Computed values

Calculations on the C2NbV2 (01-15) surface (R-3m, rhombohedral) with r2SCAN meta-GGA yield a work function of 4.1 eV.

With r2SCAN+rVV10, we obtain for the Ca2CuNi2 (011) surface (Immm, orthorhombic) (non-spin-polarized) a work function of 2.9 eV.

Calculations on the Fe2HoSi2 (103) surface (I4/mmm, tetragonal) with r2SCAN meta-GGA yield a work function of 4.0 eV.

Calculations on the OZnZr6 (1-12) surface (P-1, triclinic) with r2SCAN meta-GGA yield a work function of 3.6 eV.

With r2SCAN meta-GGA, we obtain for the (111) surface of L12 PdCu3 (Pm-3m) a work function of 4.8 eV.

Calculations on the Hf5Sn3 (10-10) surface (P6_3/mcm, hexagonal) with r2SCAN+rVV10 yield a work function of 4.4 eV.

Calculations on the Ge2MgSc2 (310) surface (P4/mbm, tetragonal) with r2SCAN meta-GGA yield a work function of 3.8 eV.

Calculations on the CrV5 (100) surface (Cmmm, orthorhombic) with r2SCAN+rVV10 yield a work function of 4.7 eV.